DFT results

At the r²SCAN level, intermetallic ScNiIn2 in I4/mmm shows an electrons per atom (filled shells, Sc 3d) of 2.0, a band centre from the Fermi level (filled shells, Sc 3d) of -1.94 eV, an electrons per atom (filled shells, Ni 3d) of 8.9, a band centre from the Fermi level (filled shells, Ni 3d) of -1.73 eV, an electrons per atom (filled shells, In 5s) of 1.2 and a band centre from the Fermi level (filled shells, In 5s) of -5.83 eV. At the r²SCAN level, Sr2CuZn4Ga3 in P-4m2 shows a unscreened plasma energy of free electrons of 5.01 eV, a least unscreened plasma energy over polarisations of 4.30 eV, a lowest plasmon of 11.98 eV, a plasmonic quality −ε1/ε2 at 633 nm of 0.28, a sunlight absorbed by an opaque piece of 34 % and a daylight through a 10 nm film of 23 %. According to r²SCAN, intermetallic LaPtIn4 in Cmcm has a bulk modulus of 77 GPa. At the r²SCAN level, the europium nickel silicide Eu3Ni6Si2 in Im-3m shows a mean Bader charge (Eu) of 1.10 e, a mean Bader charge (Ni) of -0.43 e and a mean Bader charge (Si) of -0.33 e. According to r²SCAN, Y8C3OSe3 in R-3m has a states at the Fermi level of 0.33 per eV per atom. According to r2SCAN+rVV10, SrCdAsI in R-3m has a hole mass (in the ab plane) of 0.59 m_e and a hole mass (along c) of 39 m_e. According to r2SCAN+rVV10, HfOSCl6 in P21/c has a cohesive energy with spin-orbit coupling of 3.74 eV/atom. At the r²SCAN level, intermetallic Sr2InSn2 in P4/mnc shows an energy of formation of -0.6 eV per atom. At the r2SCAN+U level, NiPtF6 in P-31c shows a mean Bader charge (Ni) of 1.55 e, a mean Bader charge (Pt) of 2.07 e and a mean Bader charge (F) of -0.60 e. According to r²SCAN, intermetallic Sc3Rh4Cu in R-3m has a field gradient Vzz (Cu) of 0.11 ×10²¹ V/m², a field gradient's asymmetry (Cu) of 0.00, a quadrupole coupling size (Cu) of 0.603 MHz and a highest NQR line (Cu) of 0.301 MHz. At the r2SCAN+rVV10 level, the barium arsenide Ba5As3 in P6_3/mcm shows a mean Bader basin volume (Ba) of 31.3 Å³ and a mean Bader basin volume (As) of 43.6 Å³. At the r²SCAN level, Zr5Ga6 in Cmmm shows a mean Bader charge (Zr) of 1.36 e and a mean Bader charge (Ga) of -1.13 e. According to r²SCAN, tin-119 Mössbauer spectra of intermetallic MgSn3 in I4/mmm has a mean isomer shift against CaSnO3 or SnO2 of 2.77 mm/s. At the r2SCAN+U level, HTB-ferric fluoride in Cmcm shows an electron density of states mass of 33 m_e, an effective density of conduction states at 300 K of 4.7e+21 per cm³, a distance to the next conduction band of its spin of 0.00 eV, a hole mass of 6.9 m_e, a hole density of states mass of 9.2 m_e and an effective density of valence states at 300 K of 7e+20 per cm³. At the HSE06 level, InGeTe3 in R-3 shows a theoretical band gap of 1.1 eV. According to r²SCAN, FeTeS in Pmn2_1 has an electrons per atom (filled shells, S 3p) of 4.5 and a band centre from the valence band top (filled shells, S 3p) of -4.45 eV. At the r2SCAN shifted to the HSE06 gap level, KMo2SbO8 in P-1 shows an onset of direct absorption at 1 per μm of 3.46 eV, a theoretical onset above band gap of 0.05 eV, an onset of direct absorption at 10 per μm of 3.77 eV, a direct absorption at 589 nm of 0.00 per μm and an efficiency of an ideal solar cell 0.5 μm thick by direct absorption of 1.3 %. At the r²SCAN level, intermetallic Ca5PdAg4 in P4/mmm shows an elastic constant (C11) of 68.6 GPa, an elastic constant (C12) of 30.1 GPa, an elastic constant (C13) of 34.0 GPa, an elastic constant (C33) of 61.5 GPa, an elastic constant (C44) of 21.1 GPa and an elastic constant (C66) of 20.5 GPa. According to r2SCAN+rVV10, C3H9Cl2PPt in P2_1/c has a nearest neighbours (C–H) of 1.09 Å, a nearest neighbours (C–P) of 1.80 Å, a nearest neighbours (Pt–P) of 2.20 Å and a nearest neighbours (Pt–Cl) of 2.30 Å. According to r2SCAN+rVV10 shifted to the HSE06 gap, YbGeBr4 in P2/m has a theoretical onset above band gap of 0.05 eV, an onset of direct absorption at 10 per μm of 2.22 eV, a direct absorption at 589 nm of 3.4 per μm and an efficiency of an ideal solar cell 0.5 μm thick by direct absorption of 21.6 %. According to r²SCAN, the hafnium zirconium tin nitride HfZr3Sn2N2 in P3m1 has a field gradient Vzz (Hf) of 6.58 ×10²¹ V/m², a field gradient's asymmetry (Hf) of 0.00, a quadrupole coupling size (Hf) of 536 MHz and a highest NQR line (Hf) of 115 MHz. At the r2SCAN+rVV10 level, the thallium magnesium manganese telluride TlMgMnTe3 in P2_1/m shows a field gradient Vzz (Tl) of 2.46 ×10²¹ V/m², a field gradient's asymmetry (Tl) of 0.59, a field gradient Vzz (Mg) of -0.98 ×10²¹ V/m², a field gradient's asymmetry (Mg) of 0.57, a quadrupole coupling size (Mg) of 4.73 MHz and a highest NQR line (Mg) of 1.34 MHz. According to r²SCAN, intermetallic Mg2Pd2Bi in P4/mbm has an energy of formation of -0.5 eV per atom. At the r²SCAN level, intermetallic La3Mg3Ir2Pt in P-62m shows an interband ε2 (3 eV) of 13 and an interband ε2 (5 eV) of 7.9.